CdIn3GeN5 in C2221 was studied in r2SCAN, where its energy above competing phases equals 26 meV/atom.